First-principles data

Task: estimate the RPBE//r²SCAN+rVV10 result for the reaction O-SiHMe(OEt)* + H2O → O-SiHMe(OH)* + EtOH (co-reactant's ligand exchange; following O-H* + SiHMe(OEt)2 → O-SiHMe(OEt)* + EtOH; the grafted Si is bonded to one O of the surface) on OH-covered a-SiO₂ with 4.1 OH nm⁻² (1.45 nm² cell) (remark: r2SCAN+rVV10 missed its lab check on barriers; one patch of a glass that a learned potential made).
Answer: activation energy from the adsorbed state 1.26 eV, relative energy of the transition state (zero = separated reactants) 1.06 eV and reverse barrier from the adsorbed products 1.02 eV